Calculated properties

Within DFT (PBEsol), InAlSb2 (P-4m2) (on the lattice of GaAlSb2) is found to have a calculated band gap of 0.77 eV.
Within PET-OMAD-S+D3(BJ) (machine-learned potential), B4N3P (Imm2) (remark: without LO-TO splitting) is found to have a highest zone-center phonon of 1504 cm-1.
Within r²SCAN+D3(BJ), HfSeS (P3m1) (remark: doubtful) is found to have a lattice constant c of 12.20 Å.
CoPb2TeO6 (Fm-3m) was studied in DFT (PBEsol) (remark: not the ground state), where its magnetic moment equals 0.31 μB/atom.
Sc3PbC (Pm-3m) was studied in DFT (PBE), where its density of states within about 0.2 eV of the Fermi level equals 0.526 states/eV per atom.
Fe3CoNi3 (Imm2) was studied in PET-OMat-S (machine-learned potential), where its volume equals 11.2 Å³/atom.
NaLiB2F8 (Amm2) (+1% biaxial strain in the (010) plane, other dimensions held) was studied in DFT (PBEsol) (remark: doubtful), where its hole mass (harmonic mean over directions) equals 6.223 m_e.
Within PBE+D3(BJ), Ga4TeSe2S (P3m1) (remark: without LO-TO splitting) is found to have a highest zone-center phonon of 310 cm-1.
Within PET-OMat-S (machine-learned potential), a sheet of LaTe3 (remark: doubtful: it relaxed to a cell whose proportions differ from the given one's by over 8%) is found to have a lowest optical phonon at the zone centre (negative if imaginary) of 14.66 cm⁻¹.
Within PW91, MoTaW2 (P4/mmm) is found to have a volume of 16.5 Å³/atom.
Within MACE-MPA-0 (machine-learned potential), Co2Pt2GeSi3 (Pm) is found to have a volume of 13.8 Å³/atom.
Within SevenNet-l3i5 (machine-learned potential), KLaZr2O6 (Pmm2) is found to have a bulk modulus of 132 GPa.
Within DFT (LDA), IrCo (R-3m) (+3.6% uniaxial strain along [11-20], other dimensions held) is found to have a magnetic moment of 0.00 μB/atom.
Within DFT (PBE), GeSn2N4 (Pm) is found to have a mean distance from the Sn site to its 4 nearest neighbours of 2.051 Å.
WMoO6 (P21) (-2.25% uniaxial strain along [010]) was studied in DFT (PBEsol) (remark: doubtful), where its hole mass (harmonic mean over directions) equals 1.654 m_e.
SnSi3C2Ge2 (Cm) (+0.5% biaxial strain in the (001) plane) was studied in DFT (r2SCAN), where its longest distance from Si to its first shell of neighbours equals 2.120 Å and its strain normal to the (001) plane equals -0.289 %.
RbC8 (rubidium graphite) (Fddd) was studied in PET-OMAD-S (machine-learned potential), where its formation energy equals -0.07 eV/atom. In experiments on it, the formation enthalpy is -47.8 kJ/mol.
Within DFT (r2SCAN), a sheet of YLuCl6 is found to have a lowest optical phonon at the zone centre (negative if imaginary) of 58.77 cm⁻¹.
Within DFT (PBEsol), GaAl2N3 (Immm) (+1.6% uniaxial strain along [100], other dimensions held) (remark: without LO-TO splitting) is found to have a highest zone-center phonon of 629 cm-1.
Within hybrid DFT (HSE06), BiFeO3 (bismuth ferrite) (C2/m) (remark: not the ground state) is found to have a largest spin moment on one atom of 3.963 μB. As measured, BiFeO3 (R3c) has an ordered moment of 3.8 μB (for Fe, approximate).
Within PBE+D3(BJ), a 2D form of Sn2Se3Te is found to have a calculated band gap of 0.00 eV.
ScGaN2 (P4/mmm) (at 6 GPa) was studied in DFT (PBE), where its lattice constant a equals 3.088 Å, its lattice constant c equals 4.396 Å, its density equals 5.652 g/cm³, its mean distance to the nearest neighbour equals 2.184 Å, its shortest distance from Ga to its first shell of neighbours equals 2.184 Å and its longest distance from Ga to its first shell of neighbours equals 2.198 Å.
In5Sb3As2 (I-4m2) (-0.75% biaxial strain in the (001) plane) was studied in vdW-DF2, where its calculated band gap equals 0.00 eV. In experiments on unstrained InAs0.4Sb0.6 (alloy, F-43m), the optical gap is 0.1 eV (298 K, approximate composition of gap minimum; may be raised by Moss-Burstein shift, optical absorption).
Pb3Sn2ZnTe6 (P4mm) was studied in HSEsol (remark: doubtful: the gap is so narrow that the bands may be crossed or inverted), where its calculated smallest direct gap equals 0.651 eV.
Pd (palladium) (-3% biaxial strain in the (001) plane, other dimensions held) was studied in DFT (LDA), where its density of states within about 0.2 eV of the Fermi level equals 1.902 states/eV per atom, its mean Fermi velocity equals 3.330 10⁵ m/s, its energy relative to the unstrained cell equals 40.83 meV/atom and its mean in-plane stress, positive in tension equals -17.16 GPa.
Within PBE+D3(BJ), MoVS2Se2 (P-6m2) (+1.5% biaxial strain in the (0001) plane) is found to have a magnetic moment of 0.12 μB/atom.
C54 titanium digermanide (Fddd) was studied in DFT (PBE), where its formation energy equals -0.42 eV/atom.
L12 PtPd3 (Pm-3m) was studied in PET-OMat-S (machine-learned potential), where its longitudinal speed of sound in a polycrystal equals 4.158 km/s, its transverse speed of sound in a polycrystal equals 1.792 km/s and its elastic Debye temperature equals 242.7 K.
In2NSb (R3m) was studied in WC, where its calculated band gap equals 0.00 eV.
Within DFT (PBE), V3Co3B (Fd-3m) is found to have a lattice constant a of 10.80 Å.
A 2D form of MoO2 (molybdenum dioxide) was studied in hybrid DFT (HSE06), where its ionization potential equals 7.33 eV.
Within PET-OMat-S (machine-learned potential), W3Mo3Co7 (R3m) is found to have a shear modulus (Hill average) of 118.4 GPa, a Young's modulus (Hill average) of 304.2 GPa, an elastic constant C11 of 418.8 GPa, an elastic constant C12 of 162.0 GPa, an elastic constant C13 of 129.2 GPa and an elastic constant C33 of 444.4 GPa.